Simulation summary

AlCuPdY3Mg3 (P3) was studied in PBEsol, where its density of states within about 0.4 eV of the Fermi level equals 0.740 states/eV per atom.
Within r2SCAN+SOC, InPt2MgBa (I-4m2) is found to have a density of states within about 0.4 eV of the Fermi level of 0.459 states/eV per atom.
NbTa10 (C2/m) was studied in rev-vdW-DF2, where its density of states within about 0.4 eV of the Fermi level equals 1.340 states/eV per atom.
A Sn atom occupying an In lattice site in InSc2Se (R-3m) (1/7 substitution) was studied in PBEsol, where its density of states within about 0.4 eV of the Fermi level equals 0.486 states/eV per atom.
Al6Pd5 (C2/m) was studied in PBEsol, where its density of states within about 0.4 eV of the Fermi level equals 0.320 states/eV per atom.
Within r2SCAN, a Co atom occupying an Ir lattice site in Al4Cu2NiIr (Cmm2) (1/4 substitution) is found to have a density of states within about 0.4 eV of the Fermi level of 0.279 states/eV per atom.
A Cu atom occupying a Ni lattice site (9-fold site) in NiScMg (P31m) (1/9 substitution) was studied in PBEsol, where its density of states within about 0.4 eV of the Fermi level equals 0.847 states/eV per atom.
ZnPt4SrSb (P-1) was studied in HISS, where its density of states within about 0.4 eV of the Fermi level equals 0.204 states/eV per atom.
Zr substituting for Sc in Sc3VO6 (R-3) (16.7% Zr) was studied in PBEsol, where its density of states within about 0.4 eV of the Fermi level equals 0.337 states/eV per atom, its spin polarisation near the Fermi level equals 99.65 %, its net spin moment of the cell equals 5 μB and its largest spin moment on one atom equals 1.894 μB.
Ga substituting for Cd (next to 1 Se and 5 Te) in Cd2SeTe (P4/nmm) (12.5% Ga) was studied in LDA, where its density of states within about 0.4 eV of the Fermi level equals 0.278 states/eV per atom.
A Pt atom occupying an Ag lattice site in Al5Ga2Ag (C2/m) (1/4 substitution) was studied in optB88-vdW, where its density of states within about 0.4 eV of the Fermi level equals 0.351 states/eV per atom.
An Au atom occupying a Ni lattice site in Ga3Ni2Ru (P4/mmm) (1/8 substitution) was studied in LDA, where its density of states within about 0.4 eV of the Fermi level equals 0.443 states/eV per atom.
A neutral La interstitial in BaCa2LaCu (P4/mmm) (30-atom cell) was studied in HSE06, where its density of states within about 0.4 eV of the Fermi level equals 0.961 states/eV per atom.
Within HSE06, Li substituting for Cu (next to 2 Al, 6 Cu and 4 Pt) in Pt4Cu5Al (P-1) (1 in 15) is found to have a density of states within about 0.4 eV of the Fermi level of 0.225 states/eV per atom.
A neutral Sc interstitial in Sc6As5Se (C2/m) (36-atom cell) was studied in r2SCAN, where its density of states within about 0.4 eV of the Fermi level equals 0.369 states/eV per atom.
Within HSE06, a Cl atom occupying a Te lattice site in Ti3Te (P1) (1/8 substitution) is found to have a density of states within about 0.4 eV of the Fermi level of 0.515 states/eV per atom.